First-principles data

Pt monomer on Ru(10-10) by transition-state theory on r²SCAN+rVV10 with PBEsol's prefactor (remark: this method missed its lab check on barriers; the slab's magnetism may be an artefact; the prefactor is assumed, and may be tenfold off) -> single-path rate of place exchange between adatom and surface atom at 25 °C 4.1e-20 s⁻¹, single-path rate of place exchange between adatom and surface atom at 100 °C 1.2e-13 s⁻¹, single-path rate of place exchange between adatom and surface atom at 250 °C 3.1e-06 s⁻¹, single-path rate of place exchange between adatom and surface atom at 400 °C 0.039 s⁻¹
ordered Hf0.5Zr0.5O2 (No. 2), substitutional K on the Zr site, alloy with ordered site occupancies by DD-RSH-CAM -> r_min(K–O), charge state q = -2 2.33 Å, K off-site displacement, q = -2 0.20 Å, r_min(K–O), charge state q = -3 2.32 Å, K off-site displacement, q = -3 0.12 Å
Ru atom inserted into amorphous SiOCN containing 11% H, charge state 0, averaged over cells by DFT-r2SCAN (remark: not checked against measurements; the glass is a bond-switching model; a saddle is unconfirmed; an electronic state is unsure; a lower path may be missing) -> barrier to diffuse 10 Å from its lowest-energy site 2.48 eV
Co1 Si2 (No. 225), vacancy-assisted Cd migration, Si-site substitutional–vacancy pair, vacancy also on the Si site by PBEsol on r²SCAN geometries (remark: not checked against measurements; a structure wasn't relaxed in its final electronic state; activation energies built on it missed their lab check) -> migration barrier in all three dimensions 1.62 eV, highest saddle-point energy for solute jumps, relative to the most stable solute–vacancy pair 1.61 eV
AuAl2 (Fm-3m), free-standing 1.17 nm diameter [100] nanowire, 36 atoms per repeat, as Al24Au12, 300 K, current along the wire by PBEsol + non-self-consistent spin-orbit coupling on rescaled r²SCAN geometries (remark: not checked against measurements; partly reconstructed from the ideal cut) -> conductance in the ballistic limit (Fermi energy shifted by -0.2 eV) 6.69 G₀, conductance in the ballistic limit (Fermi energy shifted by -0.1 eV) 7.37 G₀, conductance in the ballistic limit (Fermi energy shifted by +0.1 eV) 5.99 G₀, conductance in the ballistic limit (Fermi energy shifted by +0.2 eV) 5.69 G₀
a-InGaO (In:Ga = 1:2), O atom (bonded to 3 Ga at 1.83 to 1.93 Å), pristine structure from quench run 3 by DFT-r2SCAN (remark: such values missed their lab check; a learned potential made the glass) -> oxygen-17 quadrupolar coupling C_Q 6.40 MHz, EFG tensor asymmetry 0.16
α-Al2O3 (No. 167), H–Ca defect pair (H_{i}–Ca_{Al}), charge -1, spin 1/2, about C1 symmetry, nucleus: O with 3 Al at 1.81 to 1.93 Å, 1 H at 1.98 Å and 1 Ca at 2.08 Å, 1.98 Å from the atom with the most spin by DD-PBE0 on HSE06 geometries (remark: this charge is never the stable one) -> ¹⁷O isotropic hyperfine coupling constant -53.2 MHz, ¹⁷O dipolar hyperfine coupling T (A∥ = a_iso + 2T) -9.43 MHz, quadrupolar coupling constant χ of oxygen-17 3.67 MHz, Voronoi spin population of the atom 0.052 electrons
bond scission in Mo(PF3)4* to give Mo(PF3)3* and PF3* on a β-Mo2N(001) slab terminated by Mo and N atoms by rev-vdW-DF2 (remark: this method puts whole depositions too far uphill) -> reaction energy for separately adsorbed reactants and products -0.03 eV
interstitial H near the interface of amorphous Al2O3 on ZnO(11-20), d = 4.2 Å from interface 2 into a-Al2O3, bonding: 1 O (q = +1), 1 Al (q = -1) by HISS (remark: one site in one model; shallow levels aren't counted; includes a wider rearrangement of the stack) -> q (E_VBM ≤ EF ≤ E_CBM, ZnO) 1 e
protonolysis reaction GeCl(NH2)3(g) + NH3(g) → Ge(NH2)4(g) + HCl(g) by r²SCAN-D4//ωB97X-D3(BJ) -> molar reaction enthalpy ΔrH at T = 298 K 65.8 kJ/mol
Cu(100) surface, no adsorbates or surface termination groups, reaction WCl5 → WCl4* + Cl* (dissociative adsorption), surface supercell of 1.01 nm² by r²SCAN+rVV10 -> TS bond length of the W–Cl bond that is cleaved 3.29 Å, lower bound on the imaginary frequency of the transition state 53 cm⁻¹
amorphous multicomponent oxide with In, Ga and Zn cations in a mole ratio of 1:3:2, Zn atom (bonded to 4 O; 3.73 Å from the defect) at interstitial H (charge +1; as a hydroxyl; nearest metals Ga at 2.4 Å, Ga at 2.5 Å, Ga at 2.5 Å, Zn at 2.6 Å and In at 3.1 Å) by HSE06 on r²SCAN geometries (remark: such values missed their lab check; a learned potential made the glass) -> zinc-67 quadrupolar coupling C_Q -22.8 MHz
AlN(0001), with three F for every four top Al atoms, surface Al atom (bonded to 3 N, and to F of the adsorbate; 4.4 Å below the adsorbate-free surface's top heavy atom) beside reacted CF2 (split into C (on Al and N) and 2 × F (on Al)), coverage 1.00 per nm² by HSE06 ΔSCF on r²SCAN+rVV10 geometries (remark: its lab check passed, but had no case like this; the slab has an unscreened polarization field; the slab's own field lowers the top's lines by roughly 0.55 eV against the substrate's; its calibration, in a metal, may not carry over; other products may be lower) -> BE(Al 2p3/2) relative to E_vac of the surface prior to adsorption (single-line experimental calibration) 80.78 eV
(2×1)-reconstructed silicon (100) surface with one fluorine atom bonded to each dimer atom, one impact of a neutral 50 eV Ar atom, 55° off-normal incidence, trajectory 1.84 Å from F sitting 1.5 Å above the top and 1.23 Å from F sitting 1.5 Å above the top, 0 K substrate, depths referenced to the uppermost host atom, positive downward, negative above it by r²SCAN molecular dynamics (remark: one trajectory, not a mean) -> kinetic energy of the projectile at t = 0.8 fs 50.02 eV, kinetic energy of the projectile at t = 5 fs 50.00 eV, kinetic energy of the projectile at t = 9.2 fs 49.90 eV, kinetic energy of the projectile at t = 13.4 fs 49.45 eV, kinetic energy of the projectile at t = 17.6 fs 48.26 eV, kinetic energy of the projectile at t = 21.9 fs 47.45 eV
amorphous multicomponent oxide with In, Ga and Zn cations in a mole ratio of 10:1:1, In atom (neighbours O at 2.11, 2.24, 2.24, 2.33 and 2.38 Å; H at 1.76 Å; nearest metal Zn at 3.13 Å; 1.76 Å from the defect) at interstitial H (charge -1; as H on metal; nearest metals In at 1.8 Å, Zn at 2.7 Å, In at 2.9 Å, In at 3.3 Å and Ga at 3.3 Å) by r²SCAN ΔSCF (remark: not checked against measurements; a learned potential made the glass; the structure isn't a minimum in HSE06; usually not the lowest form at this charge; without the cell's charged background, about 0.2 eV higher per unit of positive charge) -> In 3d core-level shift (CLS) from the mean In binding energy in the pristine film 0.01 eV
hydroxylated anatase TiO2(001), with 4.7 terminal OH per nm², etch step *Ti + *OH + HI(g) → *Ti-I + H2O(g) (HI turning OH into H2O), 1.28 nm² cell by rev-vdW-DF2//r²SCAN+rVV10 (remark: not checked against measurements; a barrierless path may exist; a higher saddle may lie on the way; the saddle covers only a later part of the step; the saddle may be that of another motion) -> ΔE‡ relative to the initial state 0.26 eV, transition state energy with respect to the separated reactants -0.20 eV
MoOCl4* → MoCl4* + O* on the Si-terminated tetragonal MoSi2(112) surface with 6.5 CH3/nm² preadsorbed, A = 1.24 nm² by RPBE//rev-vdW-DF2 (remark: the layer has a lower arrangement that the search missed; the saddle has no imaginary mode on a rigid slab; the surface itself rearranges; the layer rearranges into a higher form than its reference, and a lower one may exist; may include a further rebuilding of the surface; any barrier to entering the layer is left out) -> apparent activation energy relative to the gas-phase reactant 2.51 eV
adsorbate-free Ir (111) facet, N atom (in C8H24N4Ta; bonded to 2 C and Ta; one of 2 alike) of the adsorbed product of the step Ta(NMe2)5 → Ta(NMe2)4* + NMe2*, coverage 0.98 × 10¹⁴ cm⁻² by r²SCAN on r²SCAN+rVV10 geometries (remark: the product may have lower forms; a charge-transfer final state, so the main line may lie higher) -> atoms-in-molecules (AIM) charge on N with the core vacancy present and its charge counted -1.18 e, number of electrons gained by the adsorbate on core-hole formation from Bader analysis, which overestimates the charge transfer 0.83
bixbyite In2O3 (No. 206), substitutional Ru on the In site, In site type: 6 × O at mean 2.18 Å, spin polarization 3 μB at q = +2 and 2 μB at q = +1 by DD-r²SCAN (remark: such barriers missed their lab check, and real ones can be far lower) -> classical barrier to electron trapping by the defect in charge state +2, from configuration-coordinate curves 0.35 eV, activation barrier for capture of an electron at charge +2, Marcus model 0.31 eV
Ta(110) surface, no adsorbates or surface termination groups, reaction CoCp(CO)2 → Co(C5H5)(CO)* + CO* (dissociative adsorption), surface supercell of 1.23 nm² by transition-state theory on rev-vdW-DF2//r²SCAN+rVV10 (remark: r2SCAN+rVV10 missed its lab check on barriers; a structure isn't fully relaxed) -> log10 k (s⁻¹) for barrier crossing from the adsorbed state, 100 °C 8.0, log10 k (s⁻¹) for barrier crossing from the adsorbed state, 200 °C 9.1, log10 k (s⁻¹) for barrier crossing from the adsorbed state, 300 °C 9.8, log10 k (s⁻¹) for barrier crossing from the adsorbed state, 400 °C 10.3
reaction NiCp2(g) + 10 H2O2(g) → Ni(s) + 10 CO2(g) + 15 H2(g) by rev-vdW-DF2 (remark: this method missed its lab check, putting depositions too far uphill) -> ΔEel for the reaction -27.48 eV, Gibbs reaction energy at 200 °C, all gases at 1 bar each -37.89 eV, Gibbs reaction energy at 300 °C, all gases at 1 bar each -39.49 eV, Gibbs reaction energy at 400 °C, all gases at 1 bar each -41.10 eV
InGaZnO4 (amorphous, 6.9 surface OH per nm²), C atom (in C5H8InO3; bonded to O and 2 C; one of 2 alike) of the adsorbed product of the step O-In(acac)2* + H2O → O-In(OH)(acac)* + Hacac (earlier: In(acac)3 binds at O-H and loses acac as Hacac), coverage 0.86 × 10¹⁴ cm⁻² by r²SCAN+rVV10 (remark: one small patch, and a learned potential made the glass; the surface is metastable, as it has a lower form; the product may have lower forms) -> z − z(top heavy atom of the adsorbate-free surface) 1.5 Å
transition state in the aqueous cleavage of the Ti-N bond of TiF3-NH2 (a cluster model of the oxidised surface of a nitride of Ti) by water, 3 further explicit waters, in pure water, hydrolysis; at this point: Ti-N breaks by B3LYP-D4/C-PCM -> Ti–N(leaving group) distance 2.994 Å, magnitude of the imaginary wavenumber 168 cm⁻¹
Ga1 P1 (No. 216), pure shear stress on the (111) plane in the [1-10] direction by RPBE -> shear stress (true) at 1.4% applied shear strain 0.58 GPa, shear stress (true) at 3.5% applied shear strain 1.45 GPa, shear stress (true) at 7% applied shear strain 2.85 GPa, shear stress (true) at 10.5% applied shear strain 4.16 GPa, shear stress (true) at 14% applied shear strain 5.33 GPa, shear stress (true) at 17.5% applied shear strain 6.34 GPa